Simulation summary

crystal, space group, system, method, remark, enthalpy relative to the P-6m2 structure [meV/atom]
CoPt, Pm-3m, external pressure of 4 GPa, WC, doubtful: it includes the strain energy of another functional's geometry, 128.7
LiInO2 (lithium indium oxide), P6_3/mmc, external pressure of 4 GPa, MACE-MPA-0 (machine-learned potential), -, 72.59